{"compound": "monoclinic Sn2GeSiO8", "space_group": "#5", "method": "MACE-MPA-0 (machine-learned potential)", "remark": "doubtful: the cell and its end members may not have kept one structure", "mixing energy relative to Ge3SiO8 and Sn3SiO8 in the C2 structure [meV atom⁻¹]": 53.84}
{"compound": "monoclinic SnGe2SiO8", "space_group": "#5", "method": "PBEsol", "remark": "doubtful: it includes the strain energy of another functional's geometry", "mixing energy relative to Ge3SiO8 and Sn3SiO8 in the C2 structure [meV atom⁻¹]": -1.913}